First-principles data

| Compound | Space group | Theory | Result |
|---|---|---|---|
| LaYCu2O2Te2 | P4mm | r2SCAN shifted to the HSE06 gap | ordinary index no at 589 nm (E ⊥ c) 3.03; refractive index for 589 nm light polarised parallel to the c-axis 2.93 |
| Sc6GaAl | P4/mmm | r²SCAN | bulk modulus 66 GPa |
| RbNa2Te2 | P21/m | r2SCAN+rVV10 | Fermi-level DOS projected onto Te 5s orbitals (per eV per Te atom) 0.011; Fermi-level DOS projected onto Te 5p orbitals (per eV per Te atom) 0.11 |
| YO2 | P-1 | r²SCAN | NV (300 K) 7.6e+19 cm⁻³; energy separation to the next valence band of the same spin 0.23 eV; energy separation between the spin-up and spin-down valence-band maxima 0.15 eV |